Formula; Case; Functional; Remark; Electric flux density at the center of the film [μC/cm²]
shorted SrRuO₃(001)/BaTiO₃(001)/SrRuO₃(001) MFM stack (tetragonal P4mm ferroelectric, RuO₂ electrode termination); 17 cation layers, BaO-terminated, -3% biaxial strain, cubic perovskite SrRuO₃ strained to match the film, abrupt interfaces, single domain; r2SCAN+rVV10; "not checked against measurements; sensitive to the k-mesh; sensitive to spin; carriers spilled into the film in r2SCAN+rVV10, so barriers and fields reflect a pinned band edge, not the interface"; 40.9
shorted SrRuO₃(001)/PbTiO₃(001)/SrRuO₃(001) MFM stack (tetragonal P4mm ferroelectric, SrO electrode termination); 9 cation planes thick, ending in TiO2, cubic perovskite SrRuO3 strained to fit the film, abrupt single-domain model, polarity named as it started; r2SCAN+rVV10; "not checked against measurements; the film is so thin that its interfaces distort its middle; the film lost most of its polarization as it relaxed; sensitive to spin"; 1.0
short-circuited RuO₂(100)/ZrO₂(001)/RuO₂(100) capacitor with a polar Pca2_1 film and O-terminated electrodes; 8 cation planes thick, rutile RuO2 strained to fit the film, abrupt single-domain model, polarization counted from cubic fluorite, polarity named as it started; r2SCAN+rVV10; "not checked against measurements; the film's middle turned into the tetragonal phase; an electrode reconstructed; sensitive to spin"; 2.9
MFM capacitor at 0 V (ferroelectric: tetragonal P4mm KNbO₃ (001), both electrodes: Al (001)); 16 cation planes thick, ending in NbO2 below and KO above, fcc Al strained to fit the film, abrupt single-domain model, polarized toward the top interface; r2SCAN+rVV10; "not checked against measurements; an electrode reconstructed; sensitive to the k-mesh; carriers spilled into the film in r2SCAN+rVV10, so barriers and fields reflect a pinned band edge, not the interface"; 30.0
shorted SrVO₃(001)/PbTiO₃(001)/SrVO₃(001) MFM stack (tetragonal P4mm ferroelectric, SrO electrode termination); 17 cation planes with TiO₂ outermost, SrVO₃ (Pm-3m perovskite) strained to the film's in-plane cell, sharp-interface monodomain model; r2SCAN+rVV10; "not checked against measurements; sensitive to spin; carriers spilled into the film in r2SCAN+rVV10, so barriers and fields reflect a pinned band edge, not the interface"; 63.2
TiN/AlN/TiN stack in short circuit ((0001)-oriented wurtzite film, Ti-terminated (111) electrodes); thickness 16 cation planes, B1-TiN strained in plane to the ferroelectric, atomically sharp interfaces, monodomain; r2SCAN+rVV10; "not checked against measurements; sensitive to spin"; 136.0
MFM capacitor at 0 V (ferroelectric: tetragonal P4mm BaTiO₃ (001), both electrodes: Au (001)); 17 cation planes thick, ending in TiO2, fcc Au strained to fit the film, abrupt single-domain model; r2SCAN+rVV10; "not checked against measurements; sensitive to the k-mesh; carriers spilled into the film in r2SCAN+rVV10, so barriers and fields reflect a pinned band edge, not the interface"; 19.7
polar o-phase (Pca21) ZrO₂(001) capacitor with SrO-terminated SrVO₃(001) top and bottom electrodes shorted together; 8 cation planes thick, cubic perovskite SrVO3 strained to fit the film, abrupt single-domain model, polarization counted from cubic fluorite; r2SCAN+rVV10; "not checked against measurements; the electrode is strained by up to 6.3%; sensitive to spin"; 62.1
a shorted capacitor of wurtzite GaN (0001) between N-ended HfN(111) electrodes; 8 cation planes thick, rock-salt HfN strained to fit the film, abrupt single-domain model; r2SCAN+rVV10; "not checked against measurements; an electrode reconstructed; sensitive to the k-mesh; a band edge is near the Fermi level in r2SCAN+rVV10, so carriers may spill into the film"; 135.9
MFM capacitor at 0 V (ferroelectric: tetragonal P4mm PbTiO₃ (001), both electrodes: V (001)); 16 cation planes thick, ending in TiO2 below and PbO above, bcc V strained to fit the film, abrupt single-domain model, polarized away from the top interface; r2SCAN+rVV10; "not checked against measurements; the electrode is strained by up to 7.9%; sensitive to the k-mesh; carriers spilled into the film in r2SCAN+rVV10, so barriers and fields reflect a pinned band edge, not the interface"; 85.4
a shorted capacitor of wurtzite Al0.67Sc0.33N (0001) between SrO-ended SrMoO3(001) electrodes; 8 cation planes thick, ordered alloy with zigzag chains of the rarer cation, cubic perovskite SrMoO3 strained to fit the film, abrupt single-domain model; r2SCAN+rVV10; "not checked against measurements; an electrode reconstructed; sensitive to spin; carriers spilled into the film in r2SCAN+rVV10, so barriers and fields reflect a pinned band edge, not the interface"; 61.7
shorted MIM structure with TiN(001) plates and a (001)-oriented P4mm BaTiO₃ insulator; 16 cation planes thick, ending in TiO2 below and BaO above, rock-salt TiN strained to fit the film, abrupt single-domain model, polarized away from the top interface; r2SCAN+rVV10; "not checked against measurements; the electrode is strained by up to 6.1%; carriers spilled into the film in r2SCAN+rVV10, so barriers and fields reflect a pinned band edge, not the interface; rough, as the potential in the film isn't linear"; 34.7
shorted SrRuO₃(001)/PbZr₀.₅Ti₀.₅O₃(001)/SrRuO₃(001) MFM stack (tetragonal P4mm ferroelectric, SrO electrode termination); 17 cation planes thick, ending in (Zr,Ti)O2, ordered alloy, cubic perovskite SrRuO3 strained to fit the film, abrupt single-domain model; r2SCAN+rVV10; "not checked against measurements; sensitive to spin; a band edge is near the Fermi level in r2SCAN+rVV10, so carriers may spill into the film"; 64.0
shorted SrNbO₃(001)/KNbO₃(001)/SrNbO₃(001) MFM stack (tetragonal P4mm ferroelectric, SrO electrode termination); 17 cation planes with NbO₂ outermost, SrNbO₃ (Pm-3m perovskite) strained to the film's in-plane cell, sharp-interface monodomain model; r2SCAN+rVV10; "not checked against measurements; sensitive to the k-mesh; carriers spilled into the film in r2SCAN+rVV10, so barriers and fields reflect a pinned band edge, not the interface; rough, as the potential in the film isn't linear"; 12.6
FE Hf₀.₅Zr₀.₅O₂(111) (Pca2_1) between (111)-oriented chromium plates with no voltage across them; 6 cation layers, ordered cation arrangement, mismatch taken up by straining the bcc Cr, abrupt interfaces, no domain walls, P = 0 taken at cubic fluorite; r2SCAN+rVV10; "not checked against measurements; the electrode is strained by up to 6.0%; sensitive to spin"; 39.3